Computed values

DFT (PBEsol) gives HfY4C4N in I4/m a formation enthalpy of -0.55 eV per atom. r²SCAN+D3(BJ) predicts that AlGaCu in P4/nmm has a formation enthalpy of -0.15 eV per atom. HSE06 hybrid DFT predicts that Mo6NbTa5 in Immm (remark: doubtful: it includes the strain energy of another functional's geometry) has a formation enthalpy of -0.19 eV per atom. MACE-MPA-0 (machine-learned potential) predicts that BaSrRu2O6 in I-42m has a formation enthalpy of -1.88 eV per atom. SOGGA predicts that BaSr3O8 in Immm (remark: doubtful: it includes the strain energy of another functional's geometry) has a formation enthalpy of -1.94 eV per atom. vdW-DF3-opt2 predicts that La4Ag3Sn in I4/mmm (remark: doubtful: it includes the strain energy of another functional's geometry) has a formation enthalpy of -0.40 eV per atom. PET-OMat-S (machine-learned potential) predicts that NiRh4Ir4 in I4/mmm has a formation enthalpy of -0.01 eV per atom. SevenNet-0 (machine-learned potential) gives Cu2LuLaO6 in R32 a formation enthalpy of -2.00 eV per atom. rVV10 gives Mo4S2Te5Se in Pm a formation enthalpy of -0.41 eV per atom. DFT (PBEsol) gives TaMoAs3 in C2/m a formation enthalpy of -0.33 eV per atom. SevenNet-0 (machine-learned potential) gives Cu4PtNb in F-43m a formation enthalpy of -0.14 eV per atom. r2SCAN meta-GGA gives Pt4Fe3Ti2 in C2/m a formation enthalpy of -0.62 eV per atom. vdW-DF-C09 predicts that InAu3Mg4 in R-3m (remark: doubtful: it includes the strain energy of another functional's geometry) has a formation enthalpy of -0.49 eV per atom. HSE06 hybrid DFT predicts that K5LiSb2 in R-3m (remark: doubtful: it includes the strain energy of another functional's geometry) has a formation enthalpy of -0.49 eV per atom. AM05 predicts that FeMgRb2H6 in P-3m1 has a formation enthalpy of -0.30 eV per atom. DFT-LDA predicts that Au6NiPd in I4/mmm (remark: doubtful: it includes the strain energy of another functional's geometry) has a formation enthalpy of 0.02 eV per atom. r2SCAN meta-GGA gives In2Ir2Sr in P4/nmm a formation enthalpy of -0.34 eV per atom. HSE06 hybrid DFT gives Zn6Zr5Y in Immm (remark: doubtful: it includes the strain energy of another functional's geometry) a formation enthalpy of -0.28 eV per atom. DFT (PBEsol) predicts that ZnLi2Cu2Au4 in C2/m has a formation enthalpy of -0.27 eV per atom. PET-OMat-S (machine-learned potential) gives Pb2CGe in R3m a formation enthalpy of 0.98 eV per atom. DFT (PBEsol) predicts that YbAu3 in Pmmn has a formation enthalpy of -0.61 eV per atom. r2SCAN meta-GGA gives MnCoZn2 in I4/mmm a formation enthalpy of -0.15 eV per atom. MACE-MPA-0 (machine-learned potential) predicts that In3CuAgAu in C2/m has a formation enthalpy of -0.03 eV per atom. SevenNet-l3i5 (machine-learned potential) gives Ga3Mn3PtPd2Ba3 in Cm a formation enthalpy of -0.43 eV per atom.